DFT results

Si segregated at the Σ3 (112)[1-10] symmetric tilt grain boundary in fcc Cu, substituting for Cu 3.2 Å from the boundary plane, one solute atom per 0.63 nm² by r2SCAN meta-GGA (remark: this method missed its lab check) → segregation energy from a substitutional site in bulk Cu (negative if bound) -0.04 eV